HSE06+BSE gives SrCa2Mg3O6 (C2/m) a refractive index at 589 nm with excitons of 1.973. HISS gives Co substituting for Pt (8-fold site) in Pt2AuZn7 (P3m1) (1 in 6) a density of states within about 0.4 eV of the Fermi level of 0.270 states/eV per atom. HSE06 predicts that a platinum substitutional on nickel in Ru2NiB2 (P4/mbm) (1-in-8 replacement) has a density of states within about 0.4 eV of the Fermi level of 0.434 states/eV per atom. HSE06+D3(BJ) predicts that the neutral oxygen interstitial in InGaSeTe (P3m1) (36-atom simulation cell) has a calculated widest gap near the Fermi level of 0.670 eV and a calculated gap between filled and empty levels of 0.670 eV. SevenNet-l3i5 (machine-learned potential) gives TiBiSe2 (P-6m2) a volume of 24.4 Å³/atom. SevenNet-l3i5 (machine-learned potential) predicts that the BaMnP(100) surface (P4/nmm) (7.5 Å thick) has a surface energy of 0.32 J/m2. r2SCAN+D3(BJ) predicts that a neutral Ga vacancy in PdGaF6 (P-1) (32-atom cell, from the pure elements) has a formation energy of 8.15 eV. DD-RSH-CAM predicts that CsKRb2Ca4As4 (I4mm) has a calculated band gap of 2.27 eV. PBEsol+DMFT gives a tin substitutional on niobium in VNbO4 (I-4m2) (with 20% tin) a largest lasting moment of a d shell in the paramagnet of 1.894 μB and a largest instantaneous moment of a d shell of 2.143 μB. PBEsol predicts that Ag2Te2Se (C2/m) has a bulk modulus of 63 GPa. r2SCAN+SOC predicts that a zinc substitutional on gold in LaAu2Ge2 (I4/mmm) (1-in-10 replacement) has a density of states within about 0.4 eV of the Fermi level of 0.260 states/eV per atom. PBEsol predicts that MgScPt (P-62m) (remark: without LO-TO splitting) has a highest zone-center phonon frequency of 343 cm-1. r2SCAN gives Ag2HgSnS2Se2 (P1) a formation energy of -0.27 eV/atom. B1WC gives Ca4PbGeO8 (Cmmm) a calculated band gap of 3.36 eV. HSE12s predicts that MoCo8 (I4/mmm) has a density of states within about 0.2 eV of the Fermi level of 0.427 states/eV per atom, a spin polarisation near the Fermi level of -8.25 % and a largest spin moment on one atom of 2.121 μB. r2SCAN gives the CaRhPtGa2(100) surface (P4/nmm) (8.5 Å thick) a mean distance to the nearest neighbour of 2.569 Å, a distance between the film's outermost nuclei of 6.649 Å and a shortest distance between two atoms of 2.406 Å. r2SCAN gives the Ag4Cu3(001) surface (I4/mmm) (12.6 Å thick) a mean distance to the nearest neighbour of 2.644 Å, a distance between the film's outermost nuclei of 10.53 Å and a shortest distance between two atoms of 2.464 Å. vdW-DF2 predicts that a molybdenum substitutional on tungsten in WIr3 (Pm-3m) (1-in-8 replacement) has a density of states within about 0.4 eV of the Fermi level of 0.817 states/eV per atom. EAM (force field) predicts that the WAl(001) surface (Fd-3m) (10.9 Å thick) has a surface energy of 1.87 J/m2. PBEsol gives a neutral vacancy on the strontium sublattice (next to 3 Se and 3 Te) in Sr3SeTe2 (P-3m1) (24-atom cell, chemical potentials of the pure elements) a formation energy of 6.04 eV. HSE06 gives a silicon substitutional on carbon in BaNCOI (Pnma) (1-in-8 replacement) a lattice constant a of 8.733 Å, a lattice constant b of 4.646 Å, a lattice constant c of 12.09 Å, a mean distance from the doped site to its 2 nearest neighbours of 1.582 Å and a change in volume per atom of 1.662 %. AM05 gives Ba2ScTiO6 (Fm-3m) a calculated band gap of 0.00 eV. r2SCAN-L gives a neutral vacancy on the phosphorus sublattice in In6P2As3Sb (P2/m) (24-atom cell, chemical potentials of the pure elements) (remark: doubtful: it includes the strain energy of another functional's geometry) a formation energy of 0.03 eV. r2SCAN predicts that Pt2Sn3 (R-3c) has a lattice constant a of 6.838 Å, a lattice constant c of 16.99 Å, a density of 10.81 g/cm³, a mean distance to the nearest neighbour of 2.649 Å and a shortest distance between two atoms of 2.649 Å.